Computed values

PaCl4 in I41/amd | r2SCAN+rVV10 | first-neighbor distance r(Pa–Cl) 2.68 Å